r²SCAN+rVV10 predicts that one triplet O2 molecule in a-TiSi2O6 (at one cell's bottleneck, in a ring of 3 Ti, 4 Si and 7 O atoms, centred 1.98 Å from the nearest atom of the undisturbed glass, closest contact O to O 2.39 Å, at the transition state) (remark: a learned potential made the glass; the search can miss sites where the gas takes an electron or reacts) has a Bader charge of the molecule of -0.02 e, a share of the free molecule's spin that stays on it of 0.98, a bond length in the molecule of 1.224 Å, a largest displacement of an atom of the glass of 0.42 Å and a strain energy of the glass of 0.32 eV.